DFT results

HSE06 hybrid DFT predicts that the vacancy-carbon pair (V_N–C_B) in h-BN (at the measured lattice, charge -1, spin 1/2, about C1 symmetry, nucleus: N with 2 B at 1.47 to 1.56 Å and 1 C at 1.60 Å, 1.6 Å from the atom with the most spin) (remark: this charge is never the stable one) has an a_iso(¹⁴N) of -2.85 MHz, an axial part b of the ¹⁴N hyperfine interaction (A∥ = a_iso + 2b) of 3.18 MHz, a CQ(¹⁴N) of 3.44 MHz, a η_EFG of 0.21, an atomic spin population (Voronoi partitioning) of 0.044 electrons and a s contribution to the site's PAW-sphere spin magnetisation of -0.001 electrons.
r2SCAN meta-GGA predicts that an O atom (bonded to 2 Ga and 1 Zn; 2.61 Å from the defect) at an O vacancy (charge 0; the missing O was bonded to 2 Ga and 1 Zn; nearest metals Ga at 1.2 Å, Ga at 1.7 Å, Zn at 2.7 Å, Ga at 3.1 Å and Zn at 3.3 Å) in Ga-Zn-O in the amorphous phase (Ga:Zn at. ratio 1:1) (remark: not checked against measurements; a learned potential made the glass; with the core hole its sign may differ) has an initial-state O 1s core-level binding energy shift relative to the O average in the defect-free film of 0.06 eV and an O 1s BE shift (initial state only, same atom, defective minus pristine) of 0.29 eV.
r2SCAN with HSE06 band edges gives a palladium atom occupying an yttrium lattice site in rhombohedral YOF (space group #166) (remark: such peaks were too low in GaN) a peak photon energy emitted if hole capture by the -2 charge state is radiative of 2.65 eV.
HSE06 hybrid DFT predicts that an O vacancy plus H close to the interface between orthorhombic-phase Hf0.5Zr0.5O2(100) and amorphous SiO2 (d_int = 5.7 Å (in a-SiO2, from interface #1)) (remark: one site in one model; the passivant doesn't stay bonded at the defect; includes a wider rearrangement of the stack; this method missed its lab check) has a trap energy above the o-Hf0.5Zr0.5O2 valence band maximum, +3/+1 transition of 2.24 eV.